brunogeierite (Fe2GeO4), temperature: 300
functional: HSE06
τ_4ph⁻¹/τ_tot⁻¹ for heat-carrying phonons at room temperature (HSE06, Boltzmann equation): 3.4 %
phonon mean free path at which the normalized cumulative κ_L reaches 0.5 (BTE with HSE06, T = 300 K): 40.4 nm

inverse spinel NiFe2O4 (No. 91), temperature: 300
functional: HSE06
τ_4ph⁻¹/τ_tot⁻¹ for heat-carrying phonons at room temperature (HSE06, Boltzmann equation): 3.7 %
phonon mean free path at which the normalized cumulative κ_L reaches 0.5 (BTE with HSE06, T = 300 K): 220.8 nm

VO2(M1) (P21/c), temperature: 300
functional: HSE06
τ_4ph⁻¹/τ_tot⁻¹ for heat-carrying phonons at room temperature (HSE06, Boltzmann equation): 8.4 %
phonon mean free path at which the normalized cumulative κ_L reaches 0.5 (BTE with HSE06, T = 300 K): 9.3 nm

BaMn2O(AsO4)2 (No. 5), temperature: 300
functional: HSE06
τ_4ph⁻¹/τ_tot⁻¹ for heat-carrying phonons at room temperature (HSE06, Boltzmann equation): 7.8 %
phonon mean free path at which the normalized cumulative κ_L reaches 0.5 (BTE with HSE06, T = 300 K): 20.5 nm